First-principles data

Calculations on Cu on Zn's site next to Na on Zn's site in wurtzite ZnO (P63mc) (charge 0, spin 1, about Cs symmetry, nucleus: Zn with 4 O at 1.96 to 1.97 Å, 3.25 Å from the atom with the most spin, mean of 2 alike) with DD-PBE0 on HSE06 geometries (remark: the isotropic part lacks core polarization) yield a ⁶⁷Zn isotropic hyperfine interaction A_iso of -3.81 MHz and a ⁶⁷Zn anisotropic hyperfine constant b (A∥ = a + 2b) of 0.49 MHz.